First-principles data

1. (010)-oriented NbTiGe2 surface (Cmmm), t_film = 9.4 Å: PBE density of electronic states g(E) within roughly 0.2 eV on either side of the Fermi level 0.665 states/eV per atom
2. CdI2-type FeBr2 (P-3m1), sheet, 1 layer: rev-vdW-DF2 density of electronic states g(E) within roughly 0.2 eV on either side of the Fermi level 0.954 states/eV per atom, spin polarization P close to the Fermi level -100 %, largest local spin magnetic moment μ_spin 3.452 μB
3. PtTe (R-3m): PW91 density of electronic states g(E) within roughly 0.2 eV on either side of the Fermi level 0.465 states/eV per atom, average band velocity magnitude at E_F 8.158 10⁵ m/s
4. Ta2NbGe6 (C222): optB88-vdW density of electronic states g(E) within roughly 0.2 eV on either side of the Fermi level 0.379 states/eV per atom
5. (110)-oriented MoW2Si6 surface (Fmmm), t_film = 3.9 Å: PBE density of electronic states g(E) within roughly 0.2 eV on either side of the Fermi level 0.473 states/eV per atom
6. Zr2HfCN2 (P-3m1): PBE density of electronic states g(E) within roughly 0.2 eV on either side of the Fermi level 0.278 states/eV per atom
7. (010)-oriented TiNb3O8 surface (Cmmm), t_film = 6.9 Å: PBE density of electronic states g(E) within roughly 0.2 eV on either side of the Fermi level 0.707 states/eV per atom
8. potassium hexachlorotungstate(IV) (Fm-3m), (111)-oriented surface, t_film = 11.5 Å: PBE density of electronic states g(E) within roughly 0.2 eV on either side of the Fermi level 1.313 states/eV per atom
9. (010)-oriented C54 titanium digermanide surface (Fddd), t_film = 10.7 Å: r2SCAN density of electronic states g(E) within roughly 0.2 eV on either side of the Fermi level 0.469 states/eV per atom
10. gamma-TiCu (P4/nmm), (100) surface, 7.8 Å film: PBE density of electronic states g(E) within roughly 0.2 eV on either side of the Fermi level 0.993 states/eV per atom
11. L10 PtPd: LDA density of electronic states g(E) within roughly 0.2 eV on either side of the Fermi level 1.809 states/eV per atom, average band velocity magnitude at E_F 3.389 10⁵ m/s
12. PtCoO2 (R-3m), (11-20) surface, 8.6 Å film: WC density of electronic states g(E) within roughly 0.2 eV on either side of the Fermi level 0.553 states/eV per atom